amorphous 2:1:3 indium-gallium-zinc oxide, O atom (bonded to 1 Ga and 2 Zn; 2.77 Å from the defect) at an O vacancy holding one H (charge +1; as H on metal; the missing O was bonded to 1 Ga and 3 Zn; nearest metals Zn at 1.8 Å, Zn at 2.0 Å, Zn at 2.3 Å, Ga at 2.9 Å and Zn at 3.4 Å)
functional: r²SCAN
remark: such values missed their lab check; a learned potential made the glass
¹⁷O quadrupolar coupling constant C_Q: 4.10 MHz
η (EFG): 0.51

amorphous 5:1:3 indium-gallium-zinc oxide, O atom (of a hydroxyl; neighbours Zn at 2.10 Å (which has 5 O), In at 2.16 Å (6 O), In at 2.23 Å (5 O); H at 0.977 Å; 0.98 Å from the defect) at interstitial H (charge +1; as a hydroxyl; nearest metals Zn at 2.4 Å, Zn at 2.5 Å, Zn at 2.5 Å, In at 2.6 Å and In at 2.7 Å), 1 eV smearing, energy calibration from the experimental ZnO peak position
functional: LAK with a full core hole on r2SCAN geometries
remark: not checked against measurements; a learned potential made the glass; the structure isn't a minimum in HSE06; includes a lasting rearrangement of the glass
O K-edge absorption intensity at the top of peak 1 of 3 (as a cross section): 1.42 Mb
O K-edge absorption cross section at the 2nd of 3 peaks: 0.85 Mb
photoabsorption cross-section σ at the 3rd of 3 O K-edge peaks: 0.71 Mb

amorphous Ga-Zn oxide (Ga:Zn = 1:5), O atom (of a hydroxyl; neighbours Zn at 1.98 Å (which has 4 O), Zn at 2.02 Å (4 O), Zn at 2.03 Å (4 O); H at 1.008 Å; 1.01 Å from the defect) at interstitial H (charge +1; as a hydroxyl; nearest metals Zn at 2.4 Å, Zn at 2.5 Å, Zn at 2.5 Å, Zn at 2.6 Å and Zn at 2.6 Å), 1 eV broadening, energy scale calibrated to ZnO's measured peak
functional: LAK with a full core hole on r2SCAN geometries
remark: such values missed their lab check; a learned potential made the glass
oxygen K-edge XAS onset (0.25 Mb cross-section threshold): 533.53 eV
O K-edge XAS centroid (528–548 eV): 539.74 eV
energy position of peak 1 of 2 in the O K-edge X-ray absorption near-edge structure: 536.3 eV
position of the 2nd of 2 oxygen K-edge absorption peaks: 539.3 eV

polar orthorhombic HfO2 in Pca2_1, no. 29, W substitutional on Hf, net spin moment: 2 μB for charge -2, 1 μB for charge -3
functional: HISS
remark: one charge is never the lowest (negative U); this method missed its lab check
(3-/2-) defect level above the top of the valence band: 5.97 eV
(3-/2-) defect level below the bottom of the conduction band: 1.00 eV

amorphous InGaZnO4 surface at a coverage of 6.9 OH per nm², C atom (bonded to 3 H and C; one of 2 alike) of intact adsorbed ZnEt2, surface concentration Γ = 0.43 nm⁻²
functional: r2SCAN ΔSCF on r2SCAN+rVV10 geometries
remark: not checked against measurements; one small patch, and a learned potential made the glass; the surface is metastable, as it has a lower form
C 1s CLS referenced to C bonded to 3 H and C in the free ZnEt2 molecule: -1.27 eV
initial-state part of the C 1s shift (relative to C bonded to 3 H and C in gaseous ZnEt2): -0.02 eV
final-state contribution to the C 1s core-level binding-energy shift relative to C bonded to 3 H and C in gas-phase ZnEt2: -1.25 eV

polar o-HfO2 co-doped on the cation sublattice with Si (6.25%) and Sn (6.25%), cell and ions relaxed to zero stress, single Hf28Si2Sn2O64 SQS cell
functional: r2SCAN+rVV10
remark: the polar phase is strongly distorted
crystallographic density: 9.826 g/cm^3
effective polar phonon frequency: 280 cm^-1

Ru substituting for Sc at the coincidence interface of Al3Sc(111) with N-terminated wurtzite AlN(000-1), 1.16 nm² of interface per solute atom, surface cell ratio 4:13, relative rotation 13.9°, residual AlN strain 3.2% / 3.2%
functional: r²SCAN
remark: not checked against measurements; an idealized interface, with no sites tried inside the AlN
ΔE_seg for the lowest-energy segregation site, bulk Al3Sc substitutional reference (negative = attractive): -1.27 eV

[Cd(H2PO4)2(H2O)4]⁰(aq), octahedral, singlet, ligand bound by 2 phosphoryl O, protonated at phosphoryl O ×4; ligand, in any protonation state: phosphate
functional: B3LYP-D4/C-PCM with 12 explicit outer waters
⟨r(Cd–O_phosphoryl)⟩: 2.333 Å
average Cd–O distance to the coordinated water molecules: 2.351 Å
number of hydrogen bonds donated to outer-sphere water molecules: 8
n_HB accepted from outer-shell waters: 8